Simulation summary

Compound	Symmetry	Functional	Result
hafnium niobium nitride (Hf5NbN6)	C2/m, monoclinic	r2SCAN	electric field gradient Vzz at Nb -0.95 ×10²¹ V/m²; EFG asymmetry parameter η at the Nb site 0.27; absolute value of the nuclear quadrupole coupling constant of niobium 7.36 MHz; highest-frequency Nb NQR line 1.22 MHz
Ca4PbSn	P4/mmm	r2SCAN + SOC	r2SCAN+SOC band gap 0.54 eV
thallium scandium protactinium sulfide (Tl3Sc3PaS8)	R-3m, rhombohedral	HSE06	computed minimum direct energy gap 0.93 eV
B4C3Cu4Y3	I4/mmm, tetragonal	r2SCAN	R(450 nm) 39 %; R(550 nm) 42 %; R(633 nm) 43 %; R(650 nm) 45 %
silver mercury tin iodide (Ag2HgSnI6)	P1, triclinic	r2SCAN+rVV10	shortest Hg–I bond length 2.74 angstrom; shortest Ag–I bond length 2.76 angstrom; shortest Sn–I bond length 3.03 angstrom
Ba2LaGaTe5	Cmc21	r2SCAN + SOC	valence-band spin-splitting energy 2 meV; VB spin-splitting coefficient α 0.13 eV Å; conduction-band spin splitting 7 meV; CB spin-splitting coefficient α 0.48 eV Å
BF6InV	P1, triclinic	r2SCAN+U+rVV10	shear modulus G 6.9 GPa; elastic modulus 17.6 GPa; Poisson ratio 0.27; mass per unit volume 3.44 g/cm^3; bulk modulus 6.9 GPa; universal anisotropy index A^U 10
hafnium niobium boride (Hf2NbB2)	P4/mbm, tetragonal	r2SCAN	ρλ along the worst axis 11.8 ×10⁻¹⁶ Ω m²
As3P	Cmcm, orthorhombic	r2SCAN	R(450 nm) 59 %; R(550 nm) 56 %; R(633 nm) 55 %; R(650 nm) 55 %
Sc3Ni7B2	P63/mmc	r2SCAN	plasma frequency 3.12 eV; root-mean-square Fermi velocity 3.01 ×10⁵ m/s; product of electrical resistivity ρ and carrier mean free path λ 16.4 ×10⁻¹⁶ Ω m²; minimum unscreened plasma frequency 2.61 eV; maximum Drude plasma frequency 3.95 eV; ρ × λ (best axis) 11.6 ×10⁻¹⁶ Ω m²
cesium neodymium cadmium telluride (CsNdCdTe3)	Cmcm, orthorhombic	r2SCAN+rVV10	shortest Cd–Te bond length 2.80 angstrom; shortest Nd–Te bond length 3.19 angstrom; shortest Cs–Te bond length 3.81 angstrom
Br2Na4O	I4/mmm, tetragonal	r2SCAN + SOC	valence-band spin-splitting energy 0.00 meV; VB spin-splitting coefficient α 0.00 eV Å; conduction-band spin splitting 0.00 meV; CB spin-splitting coefficient α 0.00 eV Å
AcCoSn2 intermetallic	Cmcm, orthorhombic	r2SCAN	electric field gradient Vzz at Ac 7.56 ×10²¹ V/m²; EFG asymmetry parameter η at the Ac site 0.94; electric field gradient Vzz at Co 0.51 ×10²¹ V/m²; EFG asymmetry parameter η at the Co site 0.40; absolute value of the nuclear quadrupole coupling constant of cobalt 5.15 MHz; highest-frequency Co NQR line 1.09 MHz
As2K2P	Fmmm, orthorhombic	r2SCAN+rVV10	electron mass parallel to the c-axis 0.36 m_e; me*[100] 1.2 m_e; me* along b 1.8 m_e
BCrNO	Pmc21, orthorhombic	r2SCAN	maximum sphere-projected spin moment 2.58 Bohr magnetons; energy of the lowest competing magnetic order relative to the lowest altermagnetic order -2.0 meV per magnetic atom
thulium osmium boride (TmOsB4)	Pbam, orthorhombic	r2SCAN	mean net atomic charge of Tm from Bader analysis 1.77 e; mean net atomic charge of Os from Bader analysis -0.09 e; mean net atomic charge of B from Bader analysis -0.42 e